Crystal, Space group, System, Theory, Remark, Electron effective mass [electron masses]
SnGe3Si2N8, Pm, -, mBJ, -, 0.37
AlB3N3P, Pmm2, at 1.5 GPa, DFT-LDA, -, 0.41
K2NaGaP2, Ibam, -, DFT (PBE), -, 0.17
Na2TaNbS6, R3, -, rSCAN, -, 0.54
Ga7InS8, P3m1, -, DFT-LDA, -, 0.16
CdS3Zn2, P3m1, "-3.6% uniaxial strain along [1-100], other dimensions held", TPSS, -, 0.17
O4ScTa, P-4m2, -, LDA (VWN), doubtful, 0.62
ScAlO3, R32, "+2% uniaxial strain along [0001], other dimensions held", DFT (PBEsol), -, 1.75